Computed values

## pair of neutral Ag and Ba atoms in vacuum, ΔE = E_pair − ΣE_atom, lowest electronic state identified
scalar-relativistic r²SCAN results
remark: not checked against measurements
pair potential V(r) at r = 2.4 Å: -0.709 eV
pair potential V(r) at r = 2.6 Å: -1.376 eV

## pair of neutral Ca and Rb atoms in vacuum, ΔE = E_pair − ΣE_atom, lowest electronic state identified
scalar-relativistic ωB97M-V results
remark: not checked against measurements
pair potential V(r) at r = 1.2 Å: 70.68 eV
pair potential V(r) at r = 1.3 Å: 50.35 eV
pair potential V(r) at r = 1.4 Å: 36.42 eV
pair potential V(r) at r = 1.5 Å: 26.52 eV
pair potential V(r) at r = 1.6 Å: 19.49 eV
pair potential V(r) at r = 1.8 Å: 10.91 eV

## pair of neutral P and Bi atoms in vacuum, ΔE = E_pair − ΣE_atom, lowest electronic state identified
scalar-relativistic ωB97M-V results
remark: not checked against measurements
pair potential V(r) at r = 0.7 Å: 629.0 eV
pair potential V(r) at r = 0.8 Å: 384.7 eV
pair potential V(r) at r = 0.9 Å: 240.3 eV

## pair of neutral Na and Se atoms in vacuum, ΔE = E_pair − ΣE_atom, lowest electronic state identified
scalar-relativistic ωB97M-V results
remark: not checked against measurements
pair potential V(r) at r = 0.2 Å: 7181.5 eV
pair potential V(r) at r = 0.25 Å: 4544.9 eV
pair potential V(r) at r = 0.3 Å: 2979.9 eV
pair potential V(r) at r = 0.35 Å: 2022.5 eV
pair potential V(r) at r = 0.4 Å: 1417.2 eV
pair potential V(r) at r = 0.45 Å: 1024.9 eV

## pair of neutral Zn and Rh atoms in vacuum, ΔE = E_pair − ΣE_atom, lowest electronic state identified
scalar-relativistic r²SCAN results
remark: not checked against measurements
pair potential V(r) at r = 0.7 Å: 599.6 eV
pair potential V(r) at r = 0.8 Å: 355.4 eV
pair potential V(r) at r = 0.9 Å: 219.5 eV
pair potential V(r) at r = 1 Å: 137.7 eV
pair potential V(r) at r = 1.1 Å: 86.74 eV
pair potential V(r) at r = 1.2 Å: 54.80 eV

## pair of neutral Se and Lu atoms in vacuum, ΔE = E_pair − ΣE_atom, lowest electronic state identified
scalar-relativistic MP2 results
remark: not checked against measurements
pair potential V(r) at r = 0.35 Å: 8350.6 eV
pair potential V(r) at r = 0.6 Å: 1522.1 eV
pair potential V(r) at r = 0.7 Å: 836.8 eV
pair potential V(r) at r = 0.8 Å: 490.9 eV
pair potential V(r) at r = 0.9 Å: 302.5 eV
pair potential V(r) at r = 1 Å: 190.3 eV

## pair of neutral Ag and Pt atoms in vacuum, ΔE = E_pair − ΣE_atom, lowest electronic state identified
scalar-relativistic PBE0 results
remark: not checked against measurements
pair potential V(r) at r = 0.4 Å: 8140.3 eV
pair potential V(r) at r = 0.45 Å: 5647.9 eV
pair potential V(r) at r = 0.5 Å: 4037.0 eV
pair potential V(r) at r = 0.6 Å: 2213.6 eV
pair potential V(r) at r = 0.7 Å: 1269.7 eV
pair potential V(r) at r = 0.8 Å: 741.6 eV

## pair of neutral Ti and Sb atoms in vacuum, ΔE = E_pair − ΣE_atom, lowest electronic state identified
scalar-relativistic Hartree-Fock results
remark: not checked against measurements
pair potential V(r) at r = 0.25 Å: 11437.1 eV
pair potential V(r) at r = 0.3 Å: 7385.7 eV
pair potential V(r) at r = 0.35 Å: 4980.1 eV
pair potential V(r) at r = 0.4 Å: 3495.4 eV
pair potential V(r) at r = 0.45 Å: 2539.8 eV
pair potential V(r) at r = 0.5 Å: 1895.4 eV

## pair of neutral Rb and I atoms in vacuum, ΔE = E_pair − ΣE_atom, lowest electronic state identified
scalar-relativistic CCSD(T) results
remark: not checked against measurements
pair potential V(r) at r = 1.5 Å: 44.22 eV
pair potential V(r) at r = 1.6 Å: 31.93 eV
pair potential V(r) at r = 1.8 Å: 16.64 eV
pair potential V(r) at r = 2 Å: 7.705 eV
pair potential V(r) at r = 2.2 Å: 2.451 eV
pair potential V(r) at r = 2.4 Å: -0.530 eV

## pair of neutral C and P atoms in vacuum, ΔE = E_pair − ΣE_atom, lowest electronic state identified
scalar-relativistic LDA results
remark: not checked against measurements
pair potential V(r) at r = 0.3 Å: 965.2 eV
pair potential V(r) at r = 0.35 Å: 668.5 eV
pair potential V(r) at r = 0.4 Å: 473.2 eV
pair potential V(r) at r = 0.45 Å: 342.7 eV
pair potential V(r) at r = 0.5 Å: 253.9 eV
pair potential V(r) at r = 0.6 Å: 148.8 eV

## pair of neutral H and S atoms in vacuum, ΔE = E_pair − ΣE_atom, lowest electronic state identified
scalar-relativistic Hartree-Fock results
remark: not checked against measurements
pair potential V(r) at r = 0.6 Å: 34.86 eV
pair potential V(r) at r = 0.7 Å: 18.70 eV
pair potential V(r) at r = 0.8 Å: 9.120 eV
pair potential V(r) at r = 0.9 Å: 3.492 eV
pair potential V(r) at r = 1 Å: 0.264 eV
pair potential V(r) at r = 1.1 Å: -1.492 eV

## pair of neutral He and Tl atoms in vacuum, ΔE = E_pair − ΣE_atom, lowest electronic state identified
scalar-relativistic MP2 results
remark: not checked against measurements; lacks spin-orbit coupling, which matters here
pair potential V(r) at r = 1.2 Å: 12.35 eV
pair potential V(r) at r = 1.3 Å: 8.459 eV
pair potential V(r) at r = 1.4 Å: 5.865 eV
pair potential V(r) at r = 1.5 Å: 4.107 eV
pair potential V(r) at r = 1.6 Å: 2.896 eV
pair potential V(r) at r = 1.8 Å: 1.455 eV

## an isolated pair of neutral Al and Ta atoms, lowest electronic state found, relative to the separate atoms
scalar-relativistic Hartree-Fock results
remark: not checked against measurements
pair potential V(r) at r = 0.6 Å: 745.4 eV
pair potential V(r) at r = 0.7 Å: 436.9 eV
pair potential V(r) at r = 0.8 Å: 274.9 eV

## an isolated pair of neutral N and Br atoms, lowest electronic state found, relative to the separate atoms
scalar-relativistic PBE0 results
remark: not checked against measurements
pair potential V(r) at r = 1.5 Å: -1.167 eV
pair potential V(r) at r = 1.6 Å: -2.107 eV

## pair of neutral Ar and I atoms in vacuum, ΔE = E_pair − ΣE_atom, lowest electronic state identified
scalar-relativistic LDA results
remark: not checked against measurements
pair potential V(r) at r = 0.6 Å: 989.9 eV
pair potential V(r) at r = 0.7 Å: 595.1 eV
pair potential V(r) at r = 0.8 Å: 380.6 eV
pair potential V(r) at r = 0.9 Å: 255.2 eV
pair potential V(r) at r = 1 Å: 175.2 eV
pair potential V(r) at r = 1.1 Å: 121.5 eV

## pair of neutral Sr and Cs atoms in vacuum, ΔE = E_pair − ΣE_atom, lowest electronic state identified
scalar-relativistic CCSD(T) results
remark: not checked against measurements
pair potential V(r) at r = 4.4 Å: -0.037 eV

## an isolated pair of neutral Ne and Rb atoms, lowest electronic state found, relative to the separate atoms
scalar-relativistic CCSD(T) results
remark: not checked against measurements
pair potential V(r) at r = 3 Å: 0.086 eV

## pair of neutral S and La atoms in vacuum, ΔE = E_pair − ΣE_atom, lowest electronic state identified
scalar-relativistic ωB97M-V results
remark: not checked against measurements
pair potential V(r) at r = 0.6 Å: 905.3 eV
pair potential V(r) at r = 0.7 Å: 543.3 eV
pair potential V(r) at r = 0.8 Å: 349.7 eV
pair potential V(r) at r = 0.9 Å: 236.4 eV
pair potential V(r) at r = 1 Å: 160.6 eV
pair potential V(r) at r = 1.1 Å: 108.9 eV

## pair of neutral Na and Au atoms in vacuum, ΔE = E_pair − ΣE_atom, lowest electronic state identified
scalar-relativistic LDA results
remark: not checked against measurements
pair potential V(r) at r = 0.6 Å: 718.4 eV
pair potential V(r) at r = 0.7 Å: 421.9 eV
pair potential V(r) at r = 0.8 Å: 257.9 eV
pair potential V(r) at r = 0.9 Å: 162.0 eV
pair potential V(r) at r = 1 Å: 103.6 eV
pair potential V(r) at r = 1.1 Å: 66.51 eV

## an isolated pair of neutral Lu and Bi atoms, lowest electronic state found, relative to the separate atoms
scalar-relativistic r²SCAN results
remark: not checked against measurements; lacks spin-orbit coupling, which matters here
pair potential V(r) at r = 1.2 Å: 144.9 eV
pair potential V(r) at r = 1.3 Å: 96.62 eV
pair potential V(r) at r = 1.4 Å: 64.88 eV
pair potential V(r) at r = 1.5 Å: 43.48 eV
pair potential V(r) at r = 1.6 Å: 28.93 eV
pair potential V(r) at r = 1.8 Å: 12.24 eV

## isolated neutral Ni–Ni diatomic system, ΔE = E_pair − ΣE_atom, lowest electronic state identified
scalar-relativistic r²SCAN results
remark: not checked against measurements
pair potential V(r) at r = 0.25 Å: 8302.2 eV
pair potential V(r) at r = 0.3 Å: 5369.5 eV
pair potential V(r) at r = 0.35 Å: 3668.3 eV
pair potential V(r) at r = 0.4 Å: 2524.2 eV
pair potential V(r) at r = 0.45 Å: 1722.1 eV
pair potential V(r) at r = 0.5 Å: 1200.0 eV

## an isolated pair of neutral Ge and Lu atoms, lowest electronic state found, relative to the separate atoms
scalar-relativistic CCSD(T) results
remark: not checked against measurements
pair potential V(r) at r = 1 Å: 174.1 eV
pair potential V(r) at r = 1.1 Å: 110.6 eV
pair potential V(r) at r = 1.2 Å: 70.67 eV
pair potential V(r) at r = 1.3 Å: 45.38 eV
pair potential V(r) at r = 1.4 Å: 29.23 eV
pair potential V(r) at r = 1.5 Å: 18.79 eV

## an isolated pair of neutral Ru and Ag atoms, lowest electronic state found, relative to the separate atoms
scalar-relativistic Hartree-Fock results
remark: not checked against measurements
pair potential V(r) at r = 0.8 Å: 570.2 eV
pair potential V(r) at r = 0.9 Å: 340.1 eV
pair potential V(r) at r = 1 Å: 210.7 eV
pair potential V(r) at r = 1.1 Å: 135.2 eV
pair potential V(r) at r = 1.2 Å: 89.39 eV
pair potential V(r) at r = 1.3 Å: 59.82 eV

## pair of neutral Be and Mg atoms in vacuum, ΔE = E_pair − ΣE_atom, lowest electronic state identified
scalar-relativistic LDA results
remark: not checked against measurements
pair potential V(r) at r = 1.2 Å: 11.54 eV
pair potential V(r) at r = 1.3 Å: 9.000 eV
pair potential V(r) at r = 1.4 Å: 7.046 eV
pair potential V(r) at r = 1.5 Å: 5.528 eV
pair potential V(r) at r = 1.6 Å: 4.112 eV
pair potential V(r) at r = 1.8 Å: 2.232 eV